{"compound": "Ti3Ni4Zn", "space_group": "R-3m", "system": "(0001) surface plane, outermost layer half a layer of Zn, subsurface Ni", "method": "r2SCAN", "workfunction [eV]": 4.6}
{"compound": "ordered Mg0.25Hg0.75Te", "space_group": "P-43m", "system": "Hg-on-Te antisite defect, at the defect's most favorable μ limit", "method": "r2SCAN+rVV10 with HSE06 band edges", "formation energy ΔEf with the Fermi level at the center of the bandgap [eV]": 1.03}
{"compound": "zinc-blende BN", "system": "migration of the Au interstitial, q = -1", "method": "CCSD(T) embedded in RPA+", "remark": "this method missed its lab check", "3D migration barrier [eV]": 5.75}
{"compound": "beta-GaS", "space_group": "P6_3/mmc", "system": "F replacing S, at the defect's most favorable μ limit", "method": "r2SCAN+rVV10 with HSE06 band edges", "formation energy ΔEf with the Fermi level at the center of the bandgap [eV]": 1.77}
{"compound": "Ba4B2ON4", "space_group": "Cmce", "system": "N-on-O antisite defect", "method": "r2SCAN with HSE06 band edges", "zero-phonon line for electron capture in charge state 0 [eV]": 2.22, "reorganisation energy λ for electron capture by a centre of charge 0 [eV]": 0.67, "mean phonon energy ħω for electron capture at q = 0 [meV]": 34, "Huang–Rhys factor S (lower bound, electron capture, q = 0)": 19.4, "classical CC-diagram barrier to nonradiative electron trapping by a defect of charge 0 [eV]": 0.90, "emission peak energy for radiative electron capture in charge state 0 [eV]": 1.55}
{"compound": "SrxBa1−xGd2O4 (x = 0.75)", "space_group": "Pnma", "system": "random-alloy phase", "method": "r2SCAN", "formation energy [eV per atom]": -3.5}
{"compound": "Ag3BiO3", "space_group": "I41", "system": "Sr on Ag's site, site 8b at 0.03 0.59 0.12, in equilibrium with the phases into which the crystal would decompose", "method": "r2SCAN with HSE06 band edges", "remark": "further charges may be stable", "defect formation energy at the valence band maximum (q = +1) [eV]": 0.37, "defect formation energy at the valence band maximum (q = -1) [eV]": 4.48}
{"compound": "LaTa3O9", "space_group": "P21/m", "system": "La vacancy", "method": "r2SCAN with HSE06 band edges", "remark": "By its imaginary polar vibration the perfect crystal would distort at 0 K, and these numbers are for the undistorted form", "zero-phonon line for electron capture in charge state -2 [eV]": 3.55, "reorganisation energy λ for electron capture by a centre of charge -2 [eV]": 1.37, "mean phonon energy ħω for electron capture at q = -2 [meV]": 58, "Huang–Rhys factor S (lower bound, electron capture, q = -2)": 23.8, "classical CC-diagram barrier to nonradiative electron trapping by a defect of charge -2 [eV]": 0.87, "emission peak energy for radiative electron capture in charge state -2 [eV]": 2.19}
{"compound": "Cu2CdSiS4", "space_group": "Pmn21", "system": "In on Cd's site, in the growth that favours it most", "method": "r2SCAN with HSE06 band edges", "defect formation energy at the valence band maximum (q = +1) [eV]": -0.66, "defect formation energy at the valence band maximum (q = -1) [eV]": 2.73}
{"compound": "rhombohedral LaAlO3", "space_group": "R-3c", "system": "F–vacancy defect pair (F_O–V_Al)", "method": "r2SCAN", "pairing energy (positive = bound) for F_O^+ + V_Al^3- -> (F_O–V_Al)^2- [eV]": 1.17}
{"compound": "SrPdIn2", "space_group": "Cmcm", "system": "(010) surface plane, outermost layer Sr, subsurface 2 In", "method": "r2SCAN", "tensile surface stress τ averaged over in-plane directions [N/m]": 0.4}
{"compound": "HgCd3Te4", "space_group": "I-42m", "system": "(102) surface, ending in HgCd3Te4 over HgCd3Te4, from the bulk band edges", "method": "r2SCAN+rVV10", "valence band maximum below the vacuum level [eV]": 5.4}
{"compound": "Y3C", "space_group": "Immm", "system": "(001) surface plane, outermost layer Y, subsurface YC", "method": "r2SCAN+rVV10", "cleavage energy Ecl [meV/Å^2]": 122.4, "tensile surface stress τ averaged over in-plane directions [N/m]": 0.7}
{"compound": "Ti6Sn2O", "space_group": "P-3m1", "system": "(10-10) surface plane, outermost layer TiSn, subsurface 2 Ti", "method": "r2SCAN", "workfunction [eV]": 4.2}
{"compound": "dolomite CaMg(CO3)2", "space_group": "R-3", "system": "interstitial O, in the growth that favours it most", "method": "r2SCAN with HSE06 band edges", "remark": "further charges may be stable", "formation energy ΔEf with the Fermi level at the center of the bandgap [eV]": 2.06}
{"compound": "MgZnSe2", "space_group": "Pmn21", "system": "Mg vacancy", "method": "r2SCAN+rVV10 with HSE06 band edges", "trap level Et − Ev (−/2−) [eV]": 1.55, "trap depth Ec − Et (−/2−) [eV]": 1.45}